DFT results

Sr2TiO4 (strontium titanium oxide) in P2_1/c, n-type carriers / HSE06 + spin-orbit coupling / S at carrier concentration 1e+18 cm⁻³ and T = 900 K -626 uV/K / S at carrier concentration 1e+19 cm⁻³ and T = 900 K -429 uV/K / S at carrier concentration 1e+20 cm⁻³ and T = 900 K -240 uV/K / S at carrier concentration 1e+21 cm⁻³ and T = 900 K -107 uV/K
AgCdInS3 in Cm, holes / HSE06 + spin-orbit coupling / S at carrier concentration 1e+18 cm⁻³ and T = 900 K 678 uV/K / S at carrier concentration 1e+19 cm⁻³ and T = 900 K 483 uV/K / S at carrier concentration 1e+20 cm⁻³ and T = 900 K 285 uV/K / S at carrier concentration 1e+21 cm⁻³ and T = 900 K 101 uV/K
rosiaite-type PbSb2O6, p-type carriers / r2SCAN + spin-orbit coupling / S at carrier concentration 1e+18 cm⁻³ and T = 900 K 679 uV/K / S at carrier concentration 1e+19 cm⁻³ and T = 900 K 481 uV/K / S at carrier concentration 1e+20 cm⁻³ and T = 900 K 289 uV/K / S at carrier concentration 1e+21 cm⁻³ and T = 900 K 136 uV/K
MgCdSe2 in R3m, holes / HSE06 + spin-orbit coupling / S at carrier concentration 1e+18 cm⁻³ and T = 900 K 674 uV/K / S at carrier concentration 1e+19 cm⁻³ and T = 900 K 477 uV/K / S at carrier concentration 1e+20 cm⁻³ and T = 900 K 286 uV/K / S at carrier concentration 1e+21 cm⁻³ and T = 900 K 130 uV/K
InGa3Sb4 in P-43m, electrons / r2SCAN + spin-orbit coupling (remark: The undoped crystal's own electrons and holes change the coefficient by 10 μV/K or more up to 10¹⁸ per cm³ at 600 K and up to 10¹⁹ at 900 K, and the second set's often at heavier doping and lower temperature too. Those values hang on the gap, and on giving electrons and holes the same relaxation time. r2SCAN can close a real gap) / S at carrier concentration 1e+18 cm⁻³ and T = 900 K -122 uV/K / S at carrier concentration 1e+19 cm⁻³ and T = 900 K -199 uV/K / S at carrier concentration 1e+20 cm⁻³ and T = 900 K -173 uV/K
Ba7Bi4O (barium bismuth oxide) in C2/m, n-type carriers / r2SCAN + spin-orbit coupling (remark: The undoped crystal's own electrons and holes change the coefficient by 10 μV/K or more up to 10¹⁸ per cm³ at 900 K, and the second set's often at heavier doping and lower temperature too. Those values hang on the gap, and on giving electrons and holes the same relaxation time. r2SCAN usually makes a gap too narrow. HSE06 gives these bands a gap of 1.09 eV) / S at carrier concentration 1e+18 cm⁻³ and T = 900 K -490 uV/K / S at carrier concentration 1e+19 cm⁻³ and T = 900 K -499 uV/K / S at carrier concentration 1e+20 cm⁻³ and T = 900 K -310 uV/K / S at carrier concentration 1e+21 cm⁻³ and T = 900 K -114 uV/K
YAgSi (yttrium silver silicide) in P-62m, p-type carriers / r2SCAN + spin-orbit coupling (remark: The undoped crystal's own electrons and holes change the coefficient by 10 μV/K or more up to 10²⁰ per cm³ at 300 K, up to 10²¹ at 600 K and up to 10²¹ at 900 K, and the second set's often at heavier doping and lower temperature too. Those values, of which some even have their sign reversed, hang on the overlap, and on giving electrons and holes the same relaxation time. r2SCAN can close a real gap. HSE06 gives these bands no gap) / S at carrier concentration 1e+18 cm⁻³ and T = 900 K -5 uV/K / S at carrier concentration 1e+19 cm⁻³ and T = 900 K -5 uV/K / S at carrier concentration 1e+20 cm⁻³ and T = 900 K 2 uV/K / S at carrier concentration 1e+21 cm⁻³ and T = 900 K 57 uV/K
intermetallic MgHfNi2Bi2 in I-42d, p-type carriers / r2SCAN + spin-orbit coupling (remark: The undoped crystal's own electrons and holes change the coefficient by 10 μV/K or more up to 10¹⁸ per cm³ at 300 K, up to 10¹⁹ at 600 K and up to 10²⁰ at 900 K, and the second set's often at heavier doping and lower temperature too. Those values hang on the gap, and on giving electrons and holes the same relaxation time. HSE06 gives these bands a gap of 0.26 eV) / S at carrier concentration 1e+18 cm⁻³ and T = 900 K 25 uV/K / S at carrier concentration 1e+19 cm⁻³ and T = 900 K 51 uV/K / S at carrier concentration 1e+20 cm⁻³ and T = 900 K 165 uV/K / S at carrier concentration 1e+21 cm⁻³ and T = 900 K 102 uV/K
BiAsO4 in I4_1/a, n-type carriers / r2SCAN + spin-orbit coupling / S at carrier concentration 1e+18 cm⁻³ and T = 900 K -717 uV/K / S at carrier concentration 1e+19 cm⁻³ and T = 900 K -519 uV/K / S at carrier concentration 1e+20 cm⁻³ and T = 900 K -322 uV/K / S at carrier concentration 1e+21 cm⁻³ and T = 900 K -140 uV/K
Ba3SnO5 (barium tin oxide) in I4/mcm, p-type carriers / r2SCAN + spin-orbit coupling / S at carrier concentration 1e+18 cm⁻³ and T = 900 K 823 uV/K / S at carrier concentration 1e+19 cm⁻³ and T = 900 K 625 uV/K / S at carrier concentration 1e+20 cm⁻³ and T = 900 K 426 uV/K / S at carrier concentration 1e+21 cm⁻³ and T = 900 K 224 uV/K
ordered Cd0.5Zn0.5S in Pna2_1, n-type carriers / r2SCAN + spin-orbit coupling / S at carrier concentration 1e+18 cm⁻³ and T = 900 K -422 uV/K / S at carrier concentration 1e+19 cm⁻³ and T = 900 K -231 uV/K / S at carrier concentration 1e+20 cm⁻³ and T = 900 K -84 uV/K
RhSbSe in P2_13, n-type carriers / r2SCAN + spin-orbit coupling (remark: The undoped crystal's own electrons and holes change the coefficient by 10 μV/K or more up to 10¹⁸ per cm³ at 600 K and up to 10¹⁹ at 900 K, and the second set's often at heavier doping and lower temperature too. Those values, of which some even have their sign reversed, hang on the gap, and on giving electrons and holes the same relaxation time. r2SCAN usually makes a gap too narrow. HSE06 gives these bands a gap of 1.13 eV) / S at carrier concentration 1e+18 cm⁻³ and T = 900 K 128 uV/K / S at carrier concentration 1e+19 cm⁻³ and T = 900 K -424 uV/K / S at carrier concentration 1e+20 cm⁻³ and T = 900 K -406 uV/K / S at carrier concentration 1e+21 cm⁻³ and T = 900 K -211 uV/K